Calculated properties

Crystal  Symmetry  Case  Method  Remark  Formation energy with the Fermi level at midgap [eV]
α-aluminum oxide  -  Fe_i, in the growth limit that most favours this defect  r²SCAN with HSE06 band edges  further charges may be stable  5.58
BaAsSe3  P21/c  P_Se, 4e site at (0.36, 0.5, 0.27), most favorable growth conditions for the defect  r²SCAN+rVV10 with HSE06 band edges  -  2.33
Ba2SrSeO6  Fm-3m  interstitial O, in the growth that favours it most  r²SCAN with HSE06 band edges  further charges may be stable  2.70
strontianite (strontium carbonate)  -  H_i, in the growth limit that most favours this defect  r²SCAN with HSE06 band edges  -  2.07
V3LaO9  P21/m  La_i, in the growth limit that most favours this defect  r²SCAN with HSE06 band edges  further charges may be stable  2.43
SnAg2GeS4  Pmn21  V_Ge, in the growth limit that most favours this defect  r²SCAN with HSE06 band edges  -  2.15
Bi2PdZrO6  C2  Bi vacancy, in the growth that favours it most  r²SCAN with HSE06 band edges  further charges may be stable  0.47
DyTlSe2  R-3m  Dy_Tl, in the growth limit that most favours this defect  r²SCAN+rVV10 with HSE06 band edges  further charges may be stable  1.64
ordered Hf0.5Ti0.5O2  P-1  Cl_O, 2i site, fractional coordinates 0.22, 0.08, 0.88, growth regime where this defect forms most readily  r²SCAN with HSE06 band edges  -  0.55
tilasite (CaMgAsO4F)  -  Mn_Mg, in the growth limit that most favours this defect  r²SCAN with HSE06 band edges  -  0.30
ordered CdSe0.25S0.75  R3m  Se_S, 3a (0, 0, 0.56), allowed μ_i giving the lowest defect ΔH_f  r²SCAN+rVV10 with HSE06 band edges  -  0.02
CdI2-type zirconium diselenide  -  Nb_Zr, in the growth limit that most favours this defect  r²SCAN+rVV10 with HSE06 band edges  -  0.63
wurtzite-stannite HgCu2SiS4  -  Al_Si, in the growth limit that most favours this defect  r²SCAN with HSE06 band edges  -  0.35
ordered Mg0.25Cd0.75Se  P-43m  Se_Cd, in the growth limit that most favours this defect  r²SCAN+rVV10 with HSE06 band edges  -  1.71
SrTeSe2  Pm  V_Te, 1b (0.33 0.5 0.87), allowed μ_i giving the lowest defect E_form  r²SCAN+rVV10 with HSE06 band edges  further charges may be stable  0.90
double perovskite SmSr2SbO6  -  Sr_Sm, in the growth limit that most favours this defect  r²SCAN with HSE06 band edges  -  -0.44
RbZn4B3O9  P2/c  Be_B, 2f (0.5, 0.65, 0.25), growth limit minimizing the defect's ΔH_f  r²SCAN with HSE06 band edges  further charges may be stable  1.15
ordered In0.875Ga0.125P  F-43m  In_Ga, in the growth limit that most favours this defect  r²SCAN+rVV10 with HSE06 band edges  Its formation energy is below zero at every Fermi level, so either the crystal takes up this defect in bulk, or a competing phase that would limit it isn't listed  -0.28
GaCdON  Pca21  V_Ga, in equilibrium with the competing phases the host would decompose into  r²SCAN with HSE06 band edges  -  4.02
Ag2ZnGeSe4  I-4  interstitial H, in the growth that favours it most  r²SCAN with HSE06 band edges  -  1.36
CaAlO4B  Ccc2  Si_Al, in the growth limit that most favours this defect  r²SCAN with HSE06 band edges  -  -0.50
MgAg2GeS4  I-4  V_Mg, in the growth limit that most favours this defect  r²SCAN with HSE06 band edges  further charges may be stable  1.07
Al2CaBa2As4  C2/m  K_Ba, in the growth limit that most favours this defect  r²SCAN+rVV10 with HSE06 band edges  -  -0.06
HgAg2GeSeS3  Cm  V_S, 4b (0.37 0.28 0.25), allowed μ_i giving the lowest defect E_form  r²SCAN with HSE06 band edges  further charges may be stable  1.16